Simulation summary

Formula	Space group	System	Functional	Remark	Result
InCu	P6/mmm	-	PBEsol	-	lowest zone-centre optic mode frequency (negative when imaginary) 56.61 cm^-1; ρ_ab (phonon-limited, 300 K) 9.608 micro-ohm cm; c-axis resistivity due to electron-phonon scattering at room temperature 7.361 micro-ohm cm; electron-phonon interaction constant lambda 0.331; average distance an electron travels between collisions at room temperature 13.54 nm
BiPb2Sr	P4/mmm	biaxial ε_∥ = +0.8%, (110) plane	sX-LDA	doubtful	electronic density of states near the Fermi level (within about 0.2 eV) 0.515 states/eV per atom
Au3Mo	Pmmn	-	EAM (force field)	without LO-TO splitting	highest Γ-point phonon frequency 140 cm^-1
FeB2	P63/mmc	-	PET-MAD-S 1.6 (machine-learned potential)	-	lowest zone-centre optic mode frequency (negative when imaginary) 272.5 cm^-1
AlPt2Sc	P6_3/mmc	same cell size and shape as ScPt2Sn	HSE06	-	electronic density of states near the Fermi level (within about 0.2 eV) 0.550 states/eV per atom
IrPt2Ni	Pmmm	-	r2SCAN	-	magnetic moment 0.4 μB/atom
InBN2	P-4m2	-	PBEsol	-	c13 155.3 GPa; c33 429.7 GPa; c44 119.3 GPa; Poisson's ratio (Voigt–Reuss–Hill average) 0.278; longitudinal acoustic velocity (polycrystalline average) 7.596 km/s; polycrystalline transverse sound velocity 4.210 km/s
Na2HOCl	P21/m	-	PBEsol	-	average volume per atom 15 Å^3/atom